DFT results

An In atom (neighbours O at 2.10, 2.13, 2.16, 2.25 and 2.39 Å; nearest metal Zn at 3.19 Å; 3.67 Å from the defect) at an O vacancy (charge +1; the missing O was bonded to 1 In, 1 Ga and 2 Zn; nearest metals Ga at 2.0 Å, In at 2.1 Å, Zn at 2.7 Å, Zn at 2.8 Å and In at 3.3 Å) in low-density a-InGaZnO4 (ρ = 4.75 g/cm³) was studied in r2SCAN meta-GGA (remark: not checked against measurements; a learned potential made the glass; this method's Ga and In couplings were 30 to 70% too small in two measured radicals; the isotropic part lacks core polarization; this form is never the stable one in HSE06), where its isotropic part of the ¹¹⁵In hyperfine tensor equals 758 MHz, its ¹¹⁵In hyperfine coupling tensor principal component (smallest in magnitude) equals 729 MHz, its principal ¹¹⁵In hyperfine coupling constant of intermediate magnitude equals 733 MHz and its ¹¹⁵In hyperfine coupling tensor principal component (largest in magnitude) equals 813 MHz.
the gas-phase ion-pair formation e⁻ + PdH(hfac) → Pd(hfac)⁺ + H⁻ + e⁻ (hfac: hexafluoroacetylacetonato) was studied in ωB97M-V//ωB97X-D3(BJ) (remark: not checked against measurements), where its 0 K thermochemical threshold energy equals 10.20 eV.
Interstitial Rh in wurtzite GaN [P63mc] (charge 0, spin 1/2, about C1 symmetry, nucleus: N with 4 Ga at 1.91 to 2.12 Å and 1 Rh at 2.29 Å, 2.29 Å from the atom with the most spin) was studied in r2SCAN on HSE06 geometries (remark: in a test radical the isotropic part was over 25% off the all-electron value), where its isotropic hyperfine parameter A_iso of ¹⁴N equals 15.0 MHz and its ¹⁴N anisotropic hyperfine constant b (A∥ = a + 2b) equals 3.72 MHz.
Within PBEsol on r2SCAN geometries, dissolved V in RhSi [Pnma] (rich limits set by the pure elements or spontaneous vacancies, ignoring other compounds) (remark: the same calculation in r2SCAN missed its lab check; this route is in doubt) is found to have a Rh-rich equilibrium activation enthalpy of diffusion via V_Rh, with its most stable site as the zero of energy of 6.53 eV and an activation energy for Rh-vacancy-mediated diffusion at equilibrium under Si-rich conditions, referenced to the most stable site of 3.85 eV.